DFT results

1. tetragonal CaCu2Zn2 (space group I4/mmm), neutral Vac_Zn defect (5-fold site), 30-atom cell, chemical potentials of the pure elements: PBEsol E_f 0.81 eV
2. rhombohedral AlCrF6 (space group R-3), neutral Vac_Al defect, 32-atom supercell: r2SCAN average outward relaxation of the first-neighbor shell around the defect 0.199 Å, max. displacement of host atoms 0.201 Å
3. rhombohedral Pd3Pt2Y (space group R-3m), (0001) facet, film 7.0 angstroms in thickness: HSE06 (remark: doubtful: it includes the strain energy of another functional's geometry) surface energy σ 1.47 J m-2
4. TaNbMoAl9 (space group Fmm2), Sn substituting for Al (next to 8 Al, 2 Mo and 2 Nb), 1 in 27: r2SCAN+SOC electronic density of states near the Fermi level (within about 0.4 eV) 0.346 states/eV per atom